First-principles data

According to r2SCAN meta-GGA, elpasolite Rb2KGaF6 (space group Fm-3m) has a volume of 17 Å³ per atom.
At the PBE0 level, BaSc2F8 (space group C2) shows a volume of 15 Å³ per atom.
According to r²SCAN+U, CaF₆Fe (space group #2) has a volume of 14 Å³ per atom.
At the r2SCAN meta-GGA level, BrORb₃ (space group #221) shows a volume of 33 Å³ per atom.